{"formula": "cleavage of the Si–C bond in Si(OH)2F-CH2SiH3 (model cluster for SiC or SiCO) by aqueous NH2O⁻", "case": "extra explicit waters: 3, etchant: 1 M, mechanism: associative", "xc": "ωB97M-V/SMD//B3LYP-D4", "remark": "this method missed its lab check", "product complex (PC) electronic energy relative to infinitely separated reactants [kJ/mol]": -178.4}
{"formula": "the aqueous cleavage of the Sc-O bond of ScF2(H2O)-OSc(OH)2(H2O) (a cluster model of Sc2O3) by H3PO4", "case": "3 further explicit waters, etchant at 1 mol/L, a path on which the metal first binds the new group", "xc": "ωB97M-V/SMD//B3LYP-D4", "remark": "this method missed its lab check; includes the metal's uptake of water; the metal may hold too few waters; forms with a further bridge, which can be much lower, were left out", "product complex (PC) electronic energy relative to infinitely separated reactants [kJ/mol]": -221.8}